formula, space group, functional, result
PF4Cl, P4/nmm, DFT (LDA), computed smallest direct gap 2.740 eV
Al₅Co₂Ru₃, C2/m, DFT-PBE, density 7.187 g cm⁻³; average nearest-neighbor distance 2.523 Å; unit cell dimension a 12.56 Å; cell length b 4.163 Å; unit cell dimension c 5.115 Å; conventional unit-cell parameter β 106.1 degrees